Simulation summary

| Compound | Space group | Case | Functional | Remark | Trapping energy [eV] |
|---|---|---|---|---|---|
| Ge1 Sb2 Te4 | R3m, #160 | electron self-trapping | r2SCAN+rVV10 | no self-trapped carrier was found | 0.00 |